Calculated properties

Crystal	Symmetry	System	Theory	Remark	Ordinary R_H (B ∥ a, B → 0, 295 K) [×10⁻¹⁰ m³/C]	low-field ordinary Hall coefficient R_H at 295 K for B ∥ c [×10⁻¹⁰ m³/C]	Direction-averaged ordinary low-field Hall coefficient R_H at 295 K (negative for electrons) [×10⁻¹⁰ m³/C]
ScNi4As2	P4_2/mnm	at the r2SCAN equilibrium geometry	PBEsol + Boltzmann transport with a constant mean free path	the same calculation in r2SCAN missed its lab check; the mean Hall coefficient's sign depends on the scattering that is assumed; so anisotropic that a polycrystal's value can lie far from the mean	-2.59	-0.920	-2.04